r²SCAN+rVV10 gives PdSnTe3 (#12) an electron mass (at 6° from [10−1]) of 0.37 m_e, an electron mass (along b) of 0.59 m_e and an electron mass (at 21° from the normal to the ab plane) of 0.66 m_e. r²SCAN+U predicts that F4LiNi (#12) has an electron mass (along b) of 0.82 m_e, an electron mass (at 18° from [101]) of 2.2 m_e and an electron mass (at 23° from [10−1]) of 30 m_e. r2SCAN gives Bi6O20P4Pb (#2) an electron mass (at 15° from the normal to the ab plane) of 0.68 m_e, an electron mass (at 26° from the normal to the bc plane) of 1.6 m_e and an electron mass (at 10° from b) of 4.7 m_e. r²SCAN+U+rVV10 predicts that F12MnSb2 (#2) has an electron mass (at 8° from the normal to the ac plane) of 0.74 m_e, an electron mass (at 40° from a) of 0.77 m_e and an electron mass (at 41° from the normal to the ab plane) of 0.78 m_e. r²SCAN+U+rVV10 gives Cl6MnNa2Sr (#146) an electron mass (in the ab plane) of 13 m_e and an electron mass (along c) of 16 m_e. r²SCAN+rVV10 predicts that F8In2Zn3 (#12) has an electron mass (at 3° from c) of 0.63 m_e, an electron mass (at 3° from the normal to the bc plane) of 0.80 m_e and an electron mass (along b) of 0.92 m_e. r2SCAN gives F4MgSn (#15) an electron mass (at 9° from a) of 0.52 m_e, an electron mass (at 9° from the normal to the ab plane) of 0.65 m_e and an electron mass (along b) of 0.68 m_e. r2SCAN gives Ca4GeP4 (#137) an electron mass (in the ab plane) of 0.44 m_e and an electron mass (along c) of 0.89 m_e.